DFT-HSE06 predicts that cubic ZnAgYLa in No. 216 has a density of states within about 0.2 eV of the Fermi level of 0.681 states/eV per atom and a mean Fermi velocity of 4.472 10⁵ m/s.
DFT-r2SCAN predicts that ZrTi2InC in P4/mmm has a volume of 16.5 Å³ per atom.
PET-OMAD-S (machine-learned potential) predicts that hexagonal Zn3Pd2Sc3 in No. 189 has a bulk modulus of 92 GPa.
SCAN gives monoclinic SnPbSeTe in No. 10 a formation energy of -0.39 eV per atom.
DFT (LDA) gives orthorhombic VHfB4 in No. 51 (2/2 superlattice) a volume of 8.6 Å³ per atom.
PET-OMAD-S+D3(BJ) (machine-learned potential) gives monoclinic AlIn3AsSb3 in No. 8 a formation energy of -0.03 eV per atom.
HSE06+D3(BJ) predicts that rhombohedral SnP in No. 160 (remark: doubtful: it includes the strain energy of another functional's geometry) has a formation energy of 0.05 eV per atom.
PET-OMat-S (machine-learned potential) predicts that tetragonal Bi4Sr3BaCs4 in No. 121 (remark: without LO-TO splitting) has a highest zone-center phonon of 125 cm⁻¹.
DFT-HSE06 gives cubic GaAu2Mn in No. 225 a density of states within about 0.2 eV of the Fermi level of 0.273 states/eV per atom, a spin polarisation near the Fermi level of -17.12 % and a largest spin moment on one atom of 4.504 μB.
DD-r²SCANH predicts that trigonal TiCs2F6 in No. 164 has a calculated smallest direct gap of 10.09 eV.
DFT (LDA) predicts that ZnTe in F-43m has a calculated band gap of 1.06 eV. When it is measured, the band gap is 2.2 eV (approximate).
M11 predicts that trigonal ZnMg5S2Te4 in No. 156 has a calculated band gap of 6.90 eV.
SCAN+rVV10 predicts that monoclinic MoInO4F in No. 12 (+3% [001] uniaxial strain, lateral dimensions fixed) has a calculated band gap of 4.33 eV.
DFT-HSE06 gives Ti3MoIr2 in Cmmm (-0.5% biaxial strain in the (001) plane) a lowest optical phonon at the zone centre (negative if imaginary) of 117.6 cm⁻¹.
rVV10 predicts that HfPt2S5Se in P3m1 (remark: without LO-TO splitting) has a highest zone-center phonon of 319 cm⁻¹.
DFT-PBEsol predicts that orthorhombic Au2CaGeS4 in No. 23 (in the unit cell of CaAg2GeS4) (remark: without LO-TO splitting) has a highest zone-center phonon of 371 cm⁻¹.
DFT-r2SCAN gives tetragonal ReRb2CsO4 in No. 82 (under biaxial strain of +2.4% in the (001) plane, other dimensions fixed) an energy relative to the unstrained cell of 6.703 meV/atom and a mean in-plane stress, positive in tension of 1.873 GPa.
WC predicts that trigonal GaTl2AgF6 in No. 164 (remark: doubtful: it includes the strain energy of another functional's geometry) has a formation energy of -1.89 eV per atom.
r²SCAN+D3(BJ)-ATM predicts that tetragonal LiNa2PO4 in No. 121 has a mean electronic relative permittivity of 2.266, a long-wavelength refractive index (mean over directions) of 1.505 and a birefringence (extraordinary less ordinary index) of -0.007.
DFT-r2SCAN predicts that tetragonal Cu2CaSrSi2 in No. 99 (in the unit cell of SrCaIr2Si2) has a density of states within about 0.2 eV of the Fermi level of 0.449 states/eV per atom, a Drude plasma energy (mean over directions) of 3.995 eV, a Drude plasma energy (in the basal plane) of 4.494 eV, a Drude plasma energy (along c) of 2.737 eV, a resistivity times mean free path, ρλ (mean over directions) of 17.40 10⁻¹⁶ Ω m² and a resistivity times mean free path, ρλ (in the basal plane) of 14.01 10⁻¹⁶ Ω m².
DFT-r2SCAN predicts that cubic RuNb3 in No. 223 has a volume of 17.0 Å³ per atom.
RPA@r²SCAN predicts that tetragonal Mo2ZnCaO8 in No. 82 (remark: doubtful: the cell and its end members may not have kept one structure) has an energy of mixing from CaMoO4 and ZnMoO4 in the I41/a structure of 28.28 meV/atom.
TM predicts that tetragonal Sn2Rh in No. 140 (under biaxial strain of +2% in the (001) plane) (remark: doubtful) has an energy relative to the unstrained cell of 10.83 meV/atom.
DFT-HSE06 predicts that orthorhombic K3F2Br in No. 71 (+4.5% [100] uniaxial strain, lateral dimensions fixed) has a calculated smallest direct gap of 5.707 eV, an energy relative to the unstrained cell of 4.201 meV/atom and a uniaxial stress, positive in tension of 1.101 GPa.
DFT-r2SCAN gives cubic Au2HfMg in No. 225 (in the unit cell of MgHfPd2) a density of states within about 0.2 eV of the Fermi level of 0.433 states/eV per atom and a mean Fermi velocity of 7.108 10⁵ m/s.
PET-OMAD-S (machine-learned potential) gives trigonal In2B4P3Sb3 in No. 156 a formation energy of 0.19 eV per atom.
DFT-HSE06 gives orthorhombic Al2Se2Te in No. 71 (remark: without LO-TO splitting) a highest zone-center phonon of 338 cm⁻¹.
DFT-r2SCAN gives cubic InRh2Sc in No. 225 a density of 9.297 g/cm³, a mean distance to the nearest neighbour of 2.768 Å, a lattice constant a of 6.392 Å and a mean distance from the Sc site to its 8 nearest neighbours of 2.768 Å.
DFT-PBEsol predicts that tetragonal Ga4InSb5 in No. 119 has a bulk modulus of 49 GPa.
DFT-HSE06 predicts that tetragonal CuPd3Pt2 in No. 123 has a density of states within about 0.4 eV of the Fermi level of 0.884 states/eV per atom.
DFT-r2SCAN predicts that tetragonal Zn2Ir4TiHf in No. 123 has a formation energy of -0.79 eV per atom.
DFT-r2SCAN predicts that tetragonal Al2S2Se in No. 109 has an electron effective mass of 0.40 electron masses.